Simulation summary

| crystal | symmetry | system | functional | result |
|---|---|---|---|---|
| Zn3NbAu4 | P4/mmm | - | PET-MAD-S 1.6 (machine-learned potential) | min. optical phonon freq. at Γ (imag. as negative) 40.69 cm-1 |
| AgTi4 | R-3m | - | DFT (PBEsol) | ΔEf 0.05 eV atom⁻¹ |
| Ir3GaC | Pm-3m | - | SOGGA | density of states N(E) averaged over approximately EF ± 0.2 eV 0.762 states/eV per atom; Voigt–Reuss–Hill shear modulus 51.54 GPa; Young's modulus (Voigt–Reuss–Hill average) 146.1 GPa; stiffness matrix element C11 420.6 GPa; stiffness matrix element C12 232.7 GPa; stiffness matrix element C44 33.67 GPa |
| K3AsP2 | C2/c | - | vdW-DF | cell volume per atom 34.6 A^3/atom |
| ZrGeSiN4 | Imma | +1% biaxial strain in the (001) plane, other dimensions held | HSE06 hybrid DFT | computed direct band gap 1.625 eV |
| ZnGa4As4S | R3m | - | PET-OMAD-S (machine-learned potential) | ΔEf -0.39 eV atom⁻¹ |
| Y4PtGa3 | Imm2 | - | HISS | density of states N(E) averaged over approximately EF ± 0.2 eV 0.434 states/eV per atom |
| Ga2AlP3 | Cm | Cm order with 50% unlike pairs | PET-OMat-S (machine-learned potential) | ΔEf -0.48 eV atom⁻¹ |